Simulation summary

tetragonal Ba2AgHfAsO3 in P4/nmm
functional: r²SCAN
calculated density: 7.71 g/cm3
decomposition energy (negative if stable): 164 meV/atom
atomisation energy per atom: 5.57 eV atom⁻¹

trigonal Ni3InSn4Sb in P3m1
functional: r²SCAN
calculated density: 7.30 g/cm3
decomposition energy (negative if stable): 148 meV/atom
atomisation energy per atom: 3.57 eV atom⁻¹
DOS(EF): 0.35 per eV per atom

triclinic vanadium pentoxide in P1, spin-restricted
functional: r2SCAN+U
calculated density: 3.66 g/cm3
measured: V2O5 (Pmmn): density = 3.36 g/cm³ (293 K)

monoclinic bismuth antimonate in P2/c
functional: r²SCAN
calculated density: 8.04 g/cm3
decomposition energy (negative if stable): 66 meV/atom
atomisation energy per atom: 4.15 eV atom⁻¹